Calculated properties

## V5Ru2Os in No. 139
r²SCAN+rVV10 results
net moment: 0.0 μB/atom

## Na2AuSn3 in P63/mmc
r²SCAN results
net moment: 0.0 μB/atom

## BiRuO4 in No. 15
r²SCAN results
net moment: 0.0 μB/atom

## NbRh7 in Fm-3m
r²SCAN results
net moment: 0.0 μB/atom

## lithium metaantimonate in No. 148
r²SCAN results
net moment: 0.0 μB/atom

## CaCd4O5 in No. 87
r²SCAN results
net moment: 0.0 μB/atom

## KFe2As2 in No. 139
r²SCAN results
net moment: 0.0 μB/atom

## Ti2W in No. 164
r²SCAN results
net moment: 0.0 μB/atom

## Ti3ON in No. 44
r²SCAN results
net moment: 0.0 μB/atom

## GaSn2Bi in No. 122
LDA results
net moment: 0.0 μB/atom

## K2Bi8Se13 in C2/m
r²SCAN+rVV10 results
net moment: 0.0 μB/atom

## LiZn2InS4 in I-42m
HSE06+D3 results
net moment: 0.0 μB/atom

## InI2 in Pnna
HSE06+D3 results
net moment: 0.0 μB/atom

## LiBe2GaTe4 in I-42m
r²SCAN results
net moment: 0.0 μB/atom

## RbCrUO6 in No. 14
r²SCAN+U results
net moment: 0.0 μB/atom

## CaAg2O4 in I41/a
r²SCAN results
net moment: 0.0 μB/atom

## NiNb3S6 in No. 182
r²SCAN results
net moment: 0.0 μB/atom

## ThCuPO in No. 129
r²SCAN+rVV10 results
net moment: 0.0 μB/atom

## Zn2SnGeSb4 in No. 82
HSEsol results
net moment: 0.0 μB/atom

## Li3Bi5(PO4)6 in No. 1
r²SCAN+rVV10 results
net moment: 0.0 μB/atom

## In6ReO12 in No. 148
r²SCAN results
remark: the magnetic order is undecided
net moment: 0.1 μB/atom

## Ti2Nb5 in C2/m
r²SCAN results
net moment: 0.0 μB/atom

## ScHfN in No. 187
r²SCAN results
net moment: 0.0 μB/atom

## PaAs2 in No. 129
rev-vdW-DF2 results
net moment: 0.0 μB/atom